| formula | symmetry | system | functional | remark | result |
|---|---|---|---|---|---|
| gas-phase reaction IrCl(CO)2 + H2 → IrH(CO)2 + HCl | - | - | transition-state theory on r2SCAN-D4//PBE0-D3(BJ) | not checked against measurements; the saddle lies below the separated products; oxidative addition wasn't searched | log10 of the rate per molecule in s⁻¹ under 100 Pa of the co-reactant (200 °C) -4.0; log10 of the rate per molecule in s⁻¹ under 100 Pa of the co-reactant (300 °C) -1.8; log10 of the rate per molecule in s⁻¹ under 100 Pa of the co-reactant (400 °C) -0.3 |
| wurtzite AlN | P63mc | interstitial H next to interstitial H, charge -1, spin 1/2, about C3v symmetry, nucleus: Al with 4 N at 1.87 to 1.90 Å, 3.67 Å from the atom with the most spin, mean of 3 alike | PBEsol on HSE06 geometries | this charge is never the stable one; the isotropic part lacks core polarization | isotropic ²⁷Al hyperfine coupling a 4.91 MHz; axial ²⁷Al hyperfine coupling b (A∥ = a + 2b) 0.43 MHz |
| first transition state in the aqueous cleavage of the Si-N bond of Si(OH)3-NHSiH3 (a cluster model of silicon nitride) by HO2⁻ (keeping its O-O bond) | - | 3 further explicit waters, etchant at 1 mol/L, associative path; at this point: Si-O forms | ωB97M-V/SMD//B3LYP-D4 | - | Si-N Wiberg bond order (bond to the leaving group) 0.71; intrinsic atomic orbital charge on the central Si 1.85 e; intrinsic atomic orbital charge on the leaving N -1.18 e; Si-O Wiberg bond order (forming bond) 0.20 |
| the reaction SiCH2CHCH2* → CH2CHCH2* + Si* on Si-terminated CoSi2(111) | - | - | optB88-vdW//rev-vdW-DF2 | the same calculation in rev-vdW-DF2 missed its lab check | activation barrier from the adsorbed reactant 0.49 eV |